DFT results

Q: What does TASK give for In substituting for Hf near the a-HfO2/a-InGaZn4O7 interface (2.6 Å into the amorphous HfO2 from interface 1, at a site bonded to 7 O) (remark: one site in one model; a metastable level in HSE06; includes a wider rearrangement of the stack; the same calculation in HSE06 missed its lab check)?
A: The thermodynamic transition level ε(0/-1) relative to the valence band maximum of amorphous InGaZn4O7 is 0.40 eV.

Q: What does HSE give for oxygen-vacancy–nitrogen complex near the interface of an amorphous Al2O3 film on amorphous InGaZn4O7 (6.4 Å into the amorphous InGaZn4O7 from interface 1) (remark: one site in one model; the passivant doesn't stay bonded at the defect; a nearby site is lower; a lower state of another sort isn't counted; includes a wider rearrangement of the stack; this method missed its lab check)?
A: The thermodynamic transition level ε(+5/+3) relative to the valence band maximum of amorphous InGaZn4O7 is 1.40 eV and the thermodynamic transition level ε(+5/+2) relative to the valence band maximum of amorphous InGaZn4O7 is 1.34 eV.